We ran r2SCAN with half a core hole on an O atom (of a hydroxyl; neighbours Zn at 1.86 Å (which has 3 O), Zn at 1.96 Å (5 O); H at 0.983 Å; 0.98 Å from the defect) at interstitial H (charge +1; as a hydroxyl; nearest metals Zn at 2.3 Å, Zn at 2.4 Å, Ga at 2.5 Å, Ga at 2.8 Å and In at 3.2 Å) in melt-quenched amorphous InGaZnO4 (quench rate 270 K/ps) (convolved with a 1 eV broadening function, energies calibrated on the observed peak of ZnO) (remark: such values missed their lab check; a learned potential made the glass) and found that its onset of the O K-edge absorption (where the cross-section reaches 0.25 Mb) is 533.42 eV, its centroid of the O K-edge absorption (over 528 to 548 eV) is 540.29 eV, its peak energy of the O K-edge absorption (1st of 4 peaks) is 537.6 eV, its peak energy of the O K-edge absorption (2nd of 4 peaks) is 539.6 eV, its peak energy of the O K-edge absorption (3rd of 4 peaks) is 542.2 eV and its peak energy of the O K-edge absorption (4th of 4 peaks) is 544.8 eV.